Simulation summary

Calculations on a neutral Lu-site vacancy in Lu₃Pd₄ (R3̄, No. 148) (28-site supercell, μ_Lu at the Lu-rich limit) with r2SCAN yield an E_f of 3.15 eV.